Computed values

Sn3P2Se6 (space group #147), in the unit cell of Sn3As2Se6 | r²SCAN | mean nearest-neighbor separation 2.451 Å | average distance from the P site to its 3 nearest neighbors 2.267 Å
Zr4Pd5In (space group #123), uniaxial ε_[110] = +2%, ε⊥ = 0 | r²SCAN | mean nearest-neighbor separation 2.852 Å | shortest Zr–neighbor distance in the first coordination shell 2.796 Å | d_max from Zr to its first coordination shell 3.389 Å
Ag2SiSeTe2 (space group #36), (100) in-plane biaxial strain of +1.6%, no out-of-plane cell relaxation | r²SCAN | mean nearest-neighbor separation 2.535 Å | shortest Si–neighbor distance in the first coordination shell 2.373 Å | d_max from Si to its first coordination shell 2.492 Å
Ba4Au2BiP (space group #47), strained +1.12% in shear between [001] and [010] | HSE | mean nearest-neighbor separation 3.465 Å | shortest Au–neighbor distance in the first coordination shell 3.432 Å | d_max from Au to its first coordination shell 4.075 Å
BeO (space group #136), (001) in-plane biaxial strain of +1%, no out-of-plane cell relaxation | GGA-PBEsol | mean nearest-neighbor separation 1.626 Å | shortest Be–neighbor distance in the first coordination shell 1.626 Å | d_max from Be to its first coordination shell 1.685 Å
HfPt2S2Se4 (space group #156), (0001) in-plane biaxial strain of -2.4%, no out-of-plane cell relaxation | HSE06+D3 | mean nearest-neighbor separation 2.477 Å | shortest Pt–neighbor distance in the first coordination shell 2.390 Å | d_max from Pt to its first coordination shell 2.470 Å
InAlZnO4 (space group R3m), on the lattice of InGaZnO4 | GGA-PBEsol | mean nearest-neighbor separation 1.972 Å | average distance from the Al site to its 5 nearest neighbors 1.908 Å
PbBF5 (space group Pmn21), on the lattice of BaBF5 | r²SCAN | mean nearest-neighbor separation 1.680 Å | average distance from the Pb site to its 11 nearest neighbors 2.813 Å
TiCo5 (space group #8), (010) in-plane biaxial strain of +1.5%, no out-of-plane cell relaxation | GGA-PBEsol | mean nearest-neighbor separation 2.439 Å | shortest Ti–neighbor distance in the first coordination shell 2.470 Å | d_max from Ti to its first coordination shell 2.602 Å
SiH3F (space group P21/c), +1.5% shear strain between [001] and [010] | HSE06+D3 | mean nearest-neighbor separation 1.504 Å | shortest H–neighbor distance in the first coordination shell 1.472 Å | d_max from H to its first coordination shell 1.474 Å
Ga2AlN2As (space group #156), in the unit cell of Ga2AlN2P | r²SCAN | mean nearest-neighbor separation 2.006 Å | average distance from the As site to its 4 nearest neighbors 2.302 Å
pyrite-type SnO2 (space group Pa-3), +2.25% shear strain between [110] and [001] | HSE | mean nearest-neighbor separation 2.070 Å | shortest O–neighbor distance in the first coordination shell 2.062 Å | d_max from O to its first coordination shell 2.099 Å
Sr2PdH4 (space group #139), in the unit cell of Ca2PdH4 | r²SCAN | mean nearest-neighbor separation 2.020 Å | average distance from the Sr site to its 8 nearest neighbors 2.414 Å
ZrNi3Ge2Si2 (space group Pm), +1.8% shear strain between [010] and [100] | r²SCAN | mean nearest-neighbor separation 2.355 Å | shortest Ni–neighbor distance in the first coordination shell 2.222 Å | d_max from Ni to its first coordination shell 2.950 Å
Pb6Cd4Se4TeS5 (space group #6), uniaxial ε_[100] = -4.5%, ε⊥ = 0 | HSE | mean nearest-neighbor separation 2.840 Å | shortest Cd–neighbor distance in the first coordination shell 2.619 Å | d_max from Cd to its first coordination shell 2.969 Å
TiCo8 (space group #139), uniaxial ε_[001] = -2.4%, ε⊥ = 0 | GGA-PBEsol | mean nearest-neighbor separation 2.385 Å | shortest Ti–neighbor distance in the first coordination shell 2.494 Å | d_max from Ti to its first coordination shell 2.522 Å